## gas-phase ion-pair formation e⁻ + Ge(O)Me2 → GeMe2⁺ + O⁻ + e⁻
PBE0-D3(BJ)//ωB97X-D3(BJ) results
remark: not checked against measurements
thermochemical threshold at 0 K: 11.05 eV

## c-[CCH(O)CH2CH2CCHCH2CH2]* + O* → c-[CCH(O)CH2CH2CCHCH2CH]* + OH* on Rh(111)
optB88-vdW//rev-vdW-DF2 results
remark: not checked against measurements
reaction energy E_rxn, non-interacting separate adsorbates: -0.09 eV

## NH2/NH-terminated β-Si3N4(10-10) (4.5 NH2/nm², 4.5 NH/nm²), etch step (*N)3Si(NH2) + HF(g) → (*N)2SiF(NH2) + *NH (HF breaking the Si-N back bond, with a neighbouring group of the surface as the proton's relay), simulation cell of 1.32 nm²
rev-vdW-DF2//r2SCAN+rVV10 results
remark: not checked against measurements
ΔE_ads prior to reaction (< 0 when bound): -0.86 eV
reaction energy ΔEr (product relative to isolated reactants): -0.37 eV
relative energy of the product at the best site found (separated reactants as zero): -0.76 eV

## clean ruthenium (0001) surface, reaction Me* + H* → CH4 (ligand's removal by adsorbed hydrogen; following CH4 → Me* + H*), A = 1.01 nm² per surface cell
RPBE//r2SCAN+rVV10 results
remark: not checked against measurements
activation energy barrier (Ea): 0.87 eV
reverse activation barrier measured from the adsorbed final state: 0.81 eV